{"formula": "tetragonal K3NiO2", "sg": "P42/mnm, no. 136", "case": "(100) surface, 6.0 Å film", "xc": "r²SCAN", "surface energy σ [J m⁻²]": 0.56}
{"formula": "orthorhombic As2BaCdSr", "sg": "Cmc21, no. 36", "case": "(100) surface, 4.5 Å film", "xc": "TM", "remark": "doubtful: it includes the strain energy of another functional's geometry", "surface energy σ [J m⁻²]": 0.79}
{"formula": "orthorhombic Ag4Al3", "sg": "Immm, no. 71", "case": "(100) surface, 7.6 Å film", "xc": "HSE06", "remark": "doubtful: it includes the strain energy of another functional's geometry", "surface energy σ [J m⁻²]": 0.96}
{"formula": "ScCuOS", "sg": "P4/nmm", "case": "(101) surface, 16.5 Å film", "xc": "MACE-MPA-0+D3(BJ) (machine-learned potential)", "surface energy σ [J m⁻²]": 1.14}
{"formula": "U2Co2Sn", "sg": "P4/mbm", "case": "(100) surface, 10.8 Å film", "xc": "PBEsol+SOC", "surface energy σ [J m⁻²]": 1.85}
{"formula": "tetragonal BaIrZr", "sg": "P4/nmm, no. 129", "case": "(100) surface, 14.0 Å film", "xc": "HSE06", "remark": "doubtful: it includes the strain energy of another functional's geometry", "surface energy σ [J m⁻²]": 1.00}
{"formula": "monoclinic Cd2MgSTe2", "sg": "Cm, no. 8", "case": "(010) surface, 8.8 Å film", "xc": "GGA-PBEsol", "surface energy σ [J m⁻²]": 0.31}
{"formula": "orthorhombic IrPTe", "sg": "Pmn21, no. 31", "case": "(010) surface, 4.9 Å film", "xc": "HSE06", "remark": "doubtful: it includes the strain energy of another functional's geometry", "surface energy σ [J m⁻²]": 1.42}